Computed values

formula & space group & theory & bulk modulus B0 [GPa] \\
\hline
W3Ir & #223 & PBEsol & 337 \\